Computed values

compound & space group & case & method & remark & density of states within about 0.4 eV of the Fermi energy [states/eV per atom] \\
\hline
hexagonal V$_4$AlC$_2$P & #187 & substitutional N impurity at the C site, 1-in-8 replacement & DFT-PBEsol & - & 0.536 \\
trigonal Ti$_3$NiS$_6$ & #163 & substitutional Sn impurity at the Ni site, 1-in-4 replacement & DFT-PBEsol & - & 0.424 \\
orthorhombic WTiMo2S8 & Imm2, #44 & V_{Mo}⁰, cell size N_atoms = 24 & HSE06+D3(BJ) & doubtful: the cell, or its vacuum, may be too small for this result & 0.264 \\
MoSi2-type Ti$_2$Pd & #139 & - & TASK & - & 0.607 \\